{"formula": "GaMoTi2", "sg": "Fm-3m", "xc": "anisotropic Eliashberg theory in PBEsol", "anisotropic Eliashberg Tc [K]": 0.0}
{"formula": "La2Pt2Al", "sg": "Immm", "xc": "r2SCAN", "magnetization M [Bohr magnetons per atom]": 0.00}
{"formula": "Y4PtTe3", "sg": "Pm-3m", "case": "wavelength: 633, thickness: 10", "xc": "PBEsol", "smallest principal value of ħω_p [eV]": 3.63, "reflectance (633 nm) [%]": 23, "plasmonic quality factor −ε1/ε2 at 633 nm": 0.00, "color coordinate L*": 60, "CIE a*": -12, "CIELAB yellow-blue coordinate b*": -10}
{"formula": "H2Li3", "sg": "P-3m1", "xc": "r2SCAN+rVV10, for the best-conducting or the mean polarisation", "photon energy for an interband contribution of 1 to the imaginary permittivity (light polarized along the best-conducting direction or polarization-averaged) [eV]": 2.65, "lowest plasmon excitation energy (polarization-averaged or polarized along the best-conducting direction) [eV]": 2.09}
{"formula": "S3SeV", "sg": "P-1", "xc": "r2SCAN+rVV10", "splitting between the top two valence bands at the VBM [eV]": 0.06, "closest approach in energy of the next band to the lowest conduction band in the vicinity of the CBM [eV]": 0.04, "minimum same-k energy spacing between the topmost valence band and the next near the valence band maximum [eV]": 0.02}
{"formula": "germanium(II) selenide", "sg": "Pnma", "xc": "r2SCAN+D4", "average volume per atom [Å3/atom]": 24.1}
{"formula": "hafnium(III) bromide", "sg": "P63/mcm", "xc": "rev-vdW-DF2", "formation energy [eV atom⁻¹]": -1.31}
{"formula": "AgAlAu2", "sg": "Fm-3m", "xc": "r2SCAN", "average volume per atom [Å3/atom]": 16.7}